Task: estimate the HISS result for a regular Si-O bond adjacent to the Si$_4$O$_5$N$_2$/Si(001) interface (1.4 Å into the amorphous Si4O5N2 from interface 1, total charge 0, reaction: among the atoms of Si-O + H2, a step that breaks H-H and forms Si-H and O-H) (remark: one path at one site in one model; not checked against measurements).
Answer: energy change from the isolated neutral site and gaseous H$_2$ to the initial state -0.01 eV

Q: What does r²SCAN give for the (C$_\text{O}$ + v$_\text{O}$) complex in low quartz (SiO$_2$) (net spin 1 μB at charge +1 and 2 μB at charge 0) (remark: the spin is unsure; a lower electronic state was found; such energies were too low in their lab check)?
A: The E$_{em}$^vert (e⁻ capture, initial q = +1) is 1.05 eV, the vertical optical ionization energy, electron to the conduction band, initial charge state 0 is 5.90 eV, the vertical transition energy for radiative hole capture, initial charge state 0 is 0.71 eV and the Franck-Condon photoionization energy for hole release from charge +1 is 5.55 eV.

Task: estimate the r²SCAN on HSE06 geometries result for the (Ga$_\text{Mg}$ + Sc$_\text{Mg}$) complex in MgO [No. 225] (charge -1, spin 1/2, about C2v symmetry, nucleus: O with 5 Mg at 2.03 to 2.13 Å and 1 Sc at 2.20 Å, 2.2 Å from the atom with the most spin, mean of 2 alike) (remark: the sign means little, as η is near 1).
Answer: nuclear quadrupole coupling constant of ¹⁷O -0.77 MHz

Task: estimate the r²SCAN result for an In atom (bonded to 4 O and 1 H; to 5 O without the defect; 1.83 Å from the defect) at an O vacancy holding one H (charge -1; as H on metal; the missing O was bonded to 2 In and 2 Zn; nearest metals Zn at 1.8 Å, In at 1.9 Å, In at 1.9 Å, Zn at 2.5 Å and Zn at 3.1 Å) in amorphous In-Ga-Zn oxide (In:Ga:Zn = 5:1:6) (remark: not checked against measurements; a learned potential made the glass; the structure isn't a minimum in HSE06; metals trap two of the electrons, and in HSE06 such forms are almost never as stable as charge +1; without the cell's charged background, about 0.2 eV higher per unit of positive charge; with the core hole its sign may differ).
Answer: initial-state In 1s core-level shift (CLS) from the mean In binding energy in the defect-free film 0.90 eV and defect-induced initial-state shift in the In 1s binding energy of the same atom 0.39 eV

Task: estimate the PBE0-D3(BJ)/SMD//B3LYP-D4 with 12 explicit outer waters result for the aqueous equilibrium [Au(HSO4)(H2O)3]²⁺ ⇌ [Au(SO4)(H2O)3]⁺ + H⁺ (ligand, in any protonation state: sulfate) (remark: the same calculation in ωB97M-V/SMD missed its lab check; the method's mean absolute error on like measurements is 2.2 log units).
Answer: acidity constant pK_a at 25 °C -9.5

Task: estimate the rev-vdW-DF2 result for SiH$_3$Cl* → SiH$_3$* + Cl* on Co/Si-terminated CoSi(100) with 3.4 preadsorbed CH$_2$CHCH$_2$ per nm² (1.17 nm² cell) (remark: the layer rearranges into a higher form than its reference, and a lower one may exist).
Answer: breaking Si-Cl bond distance at the TS 3.15 Å, magnitude of the TS imaginary frequency with the slab atoms held fixed 97 cm-1, total net Bader charge of the adsorbed species in the TS geometry -0.49 e and ZPE(TS) − ZPE(reactant state) -0.01 eV

Q: What does r²SCAN-D4/SMD//B3LYP-D4 give for the cleavage of the Si–N bond of the silicon nitride cluster model SiF$_3$-NHSiH$_3$ by H$_3$PO$_4$ in aqueous solution (no further explicit waters, etchant at 1 mol/L, associative path) (remark: this method missed its lab check)?
A: The Gibbs energy change ΔG for forming the prereaction complex from the separated reactants at 25 °C is 19.9 kJ/mol, the Gibbs free energy at 25 °C of adduct intermediate Int1 referenced to the infinitely separated reactants is 17.1 kJ/mol, the Gibbs free energy change from the isolated reactants to the second transition state (hydrogen transfer) at 25 °C is 20.3 kJ/mol, the Gibbs energy ΔG of the 2nd intermediate (addition complex) relative to the infinitely separated reactants at 25 °C is -15.9 kJ/mol, the Gibbs free energy of TS3 (Si-N bond cleavage and H transfer) relative to the separated reactants at 25 °C is 18.5 kJ/mol and the Gibbs free energy of the product complex relative to the separated reactants at 25 °C is -30.7 kJ/mol.

Q: What does r²SCAN+rVV10 on rescaled rev-vdW-DF2 geometries give for subsurface interstitial N under the Si-terminated MnP-type RhSi(011) surface (axes b < a < c, the most weakly bound atom of an adsorbed layer of 10.1 N atoms/nm² (8 per cell), with the others left on the surface, most stable site 2.15 to 4.3 Å deep) (remark: the same calculation in rev-vdW-DF2 missed its lab check on pure metals; a whole plane shifted sideways, so it may depend on the slab's size; metastable, as a structure with a displaced host atom lies lower; reference state: metastable, as a structure with a displaced host atom lies over 1 eV lower)?
A: The E$_{rel}$ with respect to N_ads is 1.45 eV.

Q: What does r²SCAN give for an O atom (bonded to 4 In; 2.78 Å from the defect) at an O vacancy (charge 0; the missing O was bonded to 3 In and 1 Zn; nearest metals In at 2.0 Å, In at 2.2 Å, In at 2.5 Å, Zn at 3.3 Å and In at 3.5 Å) in amorphous In-Zn oxide (In:Zn = 5:1) (remark: not checked against measurements; a learned potential made the glass; it may ionize in a larger cell; with the core hole its sign may differ)?
A: The initial-state O 1s core-level shift (CLS) from the mean O binding energy in the defect-free film is 0.16 eV and the defect-induced initial-state shift in the O 1s binding energy of the same atom is 0.21 eV.

Task: estimate the r²SCAN with a full core hole result for an O atom (neighbours Zn at 1.93 Å (which has 4 O), Zn at 1.94 Å (4 O), Zn at 1.96 Å (4 O), Zn at 2.05 Å (5 O); 2.56 Å from the defect) at an O vacancy (charge 0; the missing O was bonded to 1 Ga and 3 Zn; nearest metals Ga at 1.4 Å, Zn at 1.6 Å, Zn at 2.2 Å, Zn at 2.3 Å and Zn at 3.2 Å) in amorphous gallium-zinc oxide (1:2 Ga:Zn) (1 eV broadening, energy scale calibrated to ZnO's measured peak) (remark: not checked against measurements; a learned potential made the glass).
Answer: maximum cross-section σ$_{max}$ of the 1st of 2 O K-edge absorption peaks 1.10 Mb and σ$_{abs}$ at O K-edge peak 2 of 2 0.50 Mb

Q: What does HSE06 give for near-interface H interstitial in the o-HfO$_2$(100)/a-SiO$_2$ stack (1.8 Å into the amorphous SiO2 from interface 1, bonded to 1 O at charge +1, bonded to 1 Si at charge -1) (remark: one site in one model; the H stays a proton, with its electrons on the stack's own atoms; this method missed its lab check)?
A: The effective electron correlation energy, U_eff, of the defect in charge state 0 is -2.83 eV.

Task: estimate the rev-vdW-DF2 result for B$_2$H$_6$ on clean Ti(0001) (coverage 0.84 per nm², reacted: split into BH2 (on Ti), BH3 (on Ti) and H (on Ti), 3 B-H bonds opened) (remark: the same calculation in r2SCAN+rVV10 missed its lab check; the program warned about an electronic state).
Answer: reactive adsorption energy from the gas (negative if exothermic) -4.62 eV